When polar orthorhombic (Pca21) ZrO2 with Mg on 3.12% of the cation sites and compensating vacancies on 1.56% of the O sites ((001) film at +3% biaxial strain, one quasi-random Zr31MgO63 cell, uniform polarization reversal with oxygen crossing the cation planes, through Pbcm) is calculated with HSE06 on r2SCAN+rVV10 geometries, the calculated energy gap (at the transition state) is 4.50 eV.

When a pair of neutral Cr and Te atoms in vacuum (lowest state found, a positive value means Te is the positive end of the dipole) is calculated with scalar-relativistic r2SCAN, the dipole moment at R = 2.2 Å is -4.20 D.

We ran HSE06 ΔSCF on r2SCAN+rVV10 geometries on an O atom (in CH3O3S; bonded to S, and to Zn of the surface; accepting an H bond from O; one of 3 alike) of the adsorbed product of the step OH* + MeSO3H → O3SMe* + H2O on hydroxyl-covered wurtzite-type ZnO(0001) bearing 5.6 bridge-bonded OH groups per square nanometer (θ = 0.92 nm⁻²) (remark: its lab check passed, but had no case like this; the slab has an unscreened polarization field; the slab's own field lowers the top's lines by roughly 0.2 eV against the substrate's; the product may have lower forms) and found that its O 1s BE (vs. E_vac of the adsorbate-free surface, one-point calibration to experiment) is 536.13 eV and its O 1s relative binding energy (substrate line set to zero) is 3.02 eV.

When the SiCl(a) → Cl(a) + Si(a) dissociation step on the Mo(111) facet is calculated with r2SCAN+rVV10//rev-vdW-DF2 (remark: not checked against measurements), the surface reaction energy ΔE, each adsorbate in its own cell is -1.49 eV.

When the reaction O-Zr(NMe2)3* + H → O-Zr(NMe2)2* + HNMe2 (ligand's removal by a hydrogen atom; following O-H* + Zr(NMe2)4 → O-Zr(NMe2)3* + HNMe2; the grafted Zr is bonded to one O and one OH of the surface) on hydroxylated (101) surface of α-cristobalite SiO2, 4.9 OH nm⁻², all single silanols (surface cell area 1.63 nm²) is calculated with RPBE//r2SCAN+rVV10 (remark: not checked against measurements; an electron probably moves on adsorption; the surface has already gained unpaired spins), the adsorption energy before reaction, E(adsorbed) − E(separated) is -0.74 eV.

When Ru_i in a-SiBCN:H (8% H) (charge state 0, ground-state site in each structural model, averaged over models) is calculated with r2SCAN (remark: not checked against measurements; the glass is a bond-switching model; the guest binds to a flaw of the glass in some cells; the glass settled further in some cells), the solution energy relative to bulk Ru is 0.84 eV and the solution energy relative to a free Ru atom is -5.43 eV.

When the reaction [C4H7O2]* + MoCl5 → Cl* + [C4H7O2]MoCl4* at a full inhibitor layer of butanoic acid (bound by nPrCOOH + OH* → C4H7O2* + H2O; 4.5 per nm²) on amorphous Al2O3 with 7.2 OH per nm² (1.11 nm² cell, gas at 10 Pa) is calculated with transition-state theory on rev-vdW-DF2//r2SCAN+rVV10 (remark: not checked against measurements; from a constrained structure, not a true saddle; in the adsorbed product the ligand only bridges to the surface; one patch of a glass that a learned potential made; the constraint may raise the top; the product can fall back, so it assumes a further step that takes 1 s; the slab has a lower form; with estimated vibrations), the lg(r_net / s⁻¹) per site, competing pathways excluded, T = 250 °C is -11.3, the lg(r_net / s⁻¹) per site, competing pathways excluded, T = 400 °C is -12.3 and the lg(r_net / s⁻¹) per site, competing pathways excluded, T = 550 °C is -12.9.

We ran PBEsol on ZrO2 (Pca2₁) doped with Si at 6.25% of the cation sublattice ((111) film, 0% biaxial strain, Zr30Si2O64 SQS cell, homogeneous polarization switching via Pbcm with O crossing the cation planes) (remark: not checked against measurements) and found that its polarization switching barrier is 173.0 meV per formula unit, its end-point energy difference of the switching path (final minus initial) at fixed dopant arrangement is 0.2 meV per formula unit and its half of the polarisation reversal 2P_s along the c-axis is 78.7 μC/cm2.

When an isolated neutral Si–Si atom pair (lowest-energy state found, classical scattering from the repulsive branch, as a function of c.m. collision energy) is calculated with scalar-relativistic PBE0 (remark: not checked against measurements), the diffusion cross section at 100 eV is 2.73 Å², the diffusion cross section at 300 eV is 1.46 Å², the diffusion cross section at 1000 eV is 0.676 Å² and the diffusion cross section at 3000 eV is 0.268 Å².

When the reaction 2 Sb (top layer) → Sb2(g) + a dimer vacancy (desorption of a group V dimer) at the two atoms of one dimer (bare Sb and bare Sb) on clean Si(001)-2×1, strained by −3.0% in its plane, with its top layer of Sb (surface cell area 2.22 nm²) is calculated with transition-state theory on RPBE//r2SCAN+rVV10 (remark: not checked against measurements; for the first to leave a perfect terrace; the products lie above the transition state), the log10 k (k in s⁻¹) at 400 °C is -1.3, the log10 k (k in s⁻¹) at 600 °C is 2.5, the log10 k (k in s⁻¹) at 800 °C is 4.8 and the log10 k (k in s⁻¹) at 1000 °C is 6.4.

When the reaction WH2(Cp)* → WH(Cp)* + H* on W(110) is calculated with harmonic transition-state theory on optB88-vdW//rev-vdW-DF2 (remark: the same calculation in rev-vdW-DF2 missed its lab check on barriers), the decadic logarithm of the forward rate coefficient in s⁻¹ at 200 °C is 11.0, the decadic logarithm of the forward rate coefficient in s⁻¹ at 300 °C is 11.4, the decadic logarithm of the forward rate coefficient in s⁻¹ at 400 °C is 11.6 and the base-10 logarithm of the per-site reverse rate constant in s⁻¹ at 300 °C and unit coverages is 10.2.

When an unsupported (010) nanosheet comprising 6 cationic layers of orthorhombic Pca21-HfO2 (biaxially strained by -3%, bare surfaces, polar axis [001]) is calculated with HSE06 on r2SCAN+rVV10 geometries (remark: not checked against measurements), the surface formation energy (mean of both faces, relative to the equally strained crystal) is 1.89 J/m², the excess energy over the strain-free bulk monoclinic polymorph (P21/c) is 649.4 meV per cation, the energy of the equally strained parent crystal relative to the unstrained bulk monoclinic (P21/c) phase is 162.9 meV per cation and the unsigned vacuum potential jump ΔV_vac between opposite faces is 0.00 eV.

When LiLuSn intermetallic (space group P6_3mc, No. 186) (relaxed using the r2SCAN functional) is calculated with r2SCAN + Boltzmann transport with a constant mean free path (remark: this method missed its lab check; a component's sign depends on the scattering that is assumed; the bands' parts of the mean Hall coefficient nearly cancel, so unequal scattering could change even its sign), the ordinary R_H (B ∥ a, B → 0, 295 K) is -1.69 ×10⁻¹⁰ m³/C, the ordinary Hall coefficient R_0 in the low-field limit (T = 295 K, H ∥ c, negative for electrons) is 5.30 ×10⁻¹⁰ m³/C and the ordinary Hall coefficient R_0 in the weak-field limit at 295 K, averaged over directions (negative for electron-like carriers) is 0.641 ×10⁻¹⁰ m³/C.

When the gas-phase dissociative electron attachment e⁻ + AsO2Br → AsO2⁻ + Br is calculated with ωB97M-V//ωB97X-D3(BJ) (remark: not checked against measurements), the thermodynamic threshold energy at 0 K is -1.58 eV.

When 4H-SiC (space group P6₃mc) with 0.781% of the Si atoms replaced by Sn (3.8×10²⁰ cm⁻³) (periodically repeated neutral dopants, h site coordinated by 4 C, r2SCAN lattice constants of the pristine host, site symmetry 3m, no SOC) is calculated with r2SCAN (remark: the same calculation in HSE06 missed its lab check; another form is close in energy, and other methods may prefer it), the calculated change in E_g with doping (host-like valence edge to host-like conduction edge) is 0.000 eV.

When the transition state of the gas-phase reaction Si(CH3)2(N(CH3)2)2 + SiH3NHSiH3 → Si(CH3)2(N(CH3)2)(N(SiH3)2) + HN(CH3)2 (singlet path; second reactant: a molecular model of an imide bridge; surface modeled: silicon nitride) is calculated with ωB97X-D3(BJ), the d(H–N) of the forming bond is 1.03 Å and the Mayer bond index for the forming H-N bond is 0.89.

We ran LC-ωPBE-D3(BJ)/SMD//B3LYP-D4 on F⁻ attack on a SiF3-OSiH3 cluster representing SiO2 with Si–O bond rupture in aqueous medium (3 additional explicit H₂O, etchant at 1 mol L⁻¹, associative reaction path) (remark: this method missed its lab check) and found that its Gibbs energy change ΔG for forming the prereaction complex from the separated reactants at 25 °C is 51.8 kJ mol⁻¹, its Gibbs free energy of the first intermediate (adduct) relative to the separated reactants at 25 °C is -23.5 kJ mol⁻¹, its G_rel(TS2) at 25 °C (Si–O bond making, isolated reactants = 0) is -5.0 kJ mol⁻¹, its ΔG(IM2) relative to isolated reactants (adduct, T = 25 °C) is -22.5 kJ mol⁻¹, its G(TS3, 3 H transfers) − ΣG(isolated reactants) at 25 °C is 11.0 kJ mol⁻¹ and its G_rel of the 3rd intermediate (adduct, T = 25 °C, zero at isolated reactants) is -1.0 kJ mol⁻¹.

We ran PBE0-D3(BJ) on gaseous LaCl2(SH) and found that its r(La-Cl) between the central atom and the ligand is 2.578 Å, its r(La-S) between the central atom and the ligand is 2.675 Å, its IAO atomic charge at the La centre is 1.16 e and its atoms-in-molecules (AIM) charge of the central La atom is 2.05 e.

We ran a mean-field microkinetic model on rev-vdW-DF2 (worse than guessing on published processes) on thermal ALD of Ru on Ru(0001) from Ru(chd)(CO)3, then N2O (doses: 10 Pa for 2 s then 100 Pa for 10 s, with 5 s purges, chd: 1,3-cyclohexadiene) (remark: this model missed its lab check; the model has no sink for the precursor's carbon, so any that stays limits growth; by-products leave only because the model's crowding weakens their binding; unlimited, CVD-like growth from an endless supply of gas, with solid C favoured) and found that its net growth per cycle (GPC) of Ru at 100 °C is 2.3 atoms/nm², its net growth per cycle (GPC) of Ru at 200 °C is 960 atoms/nm², its net growth per cycle (GPC) of Ru at 300 °C is 76000 atoms/nm² and its net growth per cycle (GPC) of Ru at 400 °C is 120000 atoms/nm².

We ran CCSD(T)//ωB97X-D3(BJ) on the gas-phase ion-pair formation e⁻ + TeCl(SMe) → TeCl⁻ + SMe⁺ + e⁻ (remark: not checked against measurements) and found that its thermodynamic threshold energy at 0 K is 9.08 eV.

When the bond-breaking step that turns adsorbed CH3C(O)CC(CH3)O into adsorbed CH3CCC(CH3)O plus oxygen adatom on Al/Ni-terminated NiAl(110) is calculated with harmonic transition-state theory on r2SCAN+rVV10//rev-vdW-DF2 (remark: the same calculation in rev-vdW-DF2 missed its lab check on barriers), the decadic logarithm of the forward rate coefficient in s⁻¹ at 200 °C is 6.2, the decadic logarithm of the forward rate coefficient in s⁻¹ at 300 °C is 7.3, the decadic logarithm of the forward rate coefficient in s⁻¹ at 400 °C is 8.1 and the base-10 logarithm of the per-site reverse rate constant in s⁻¹ at 300 °C and unit coverages is 3.4.

When an unsupported (111) nanosheet comprising 5 cationic layers of orthorhombic Pca21-Hf0.5Zr0.5O2 (polar along c, Hf and Zr ordered in alternate layers, after adsorption of 1 HF on each face of the 45 Å² cell) is calculated with r2SCAN+rVV10 (remark: not checked against measurements), the mean bond length of F bound to 1 cation (at the polarization's positive face) is 1.97 Å, the mean Bader charge of F bound to 1 cation (at the polarization's positive face) is -0.74 e, the mean bond distance from O to its 2 nearest-neighbor cations at the surface the polarization points toward is 2.07 Å, the mean net Bader charge of O coordinated to 2 metal atoms at the positive polar face is -1.31 e, the mean bond distance from O to its 3 nearest-neighbor cations at the surface the polarization points toward is 2.12 Å and the mean net Bader charge of O coordinated to 3 metal atoms at the positive polar face is -1.32 e.

We ran HSE06 ΔSCF on r2SCAN geometries on a substitutional In impurity at the Sn site neighboring an O vacancy in rutile SnO2 (space group P4_2/mnm, No. 136) (charge +1, atom: O with 2 Sn at 1.99 to 2.12 Å and 1 In at 2.09 Å, 2.1 Å from the defect) (remark: such values missed their lab check) and found that its O 1s core-level binding energy shift from the defect-free crystal is 0.54 eV.

We ran r2SCAN on an O atom (bonded to 3 In and 1 Zn; 3.50 Å from the defect) at interstitial H (charge -1; as H on metal; nearest metals Zn at 1.6 Å, Ga at 1.8 Å, In at 3.0 Å, In at 3.2 Å and Zn at 3.3 Å) in amorphous In-Ga-Zn oxide (In:Ga:Zn = 2:1:1) (remark: not checked against measurements; a learned potential made the glass; usually not the lowest form at this charge; without the cell's charged background, about 0.2 eV higher per unit of positive charge; with the core hole its sign may differ) and found that its O 1s binding energy shift without final-state effects, relative to the O average in the defect-free film is -0.03 eV and its initial-state O 1s core-level shift (CLS) from the same atom's binding energy in the pristine structure is 0.13 eV.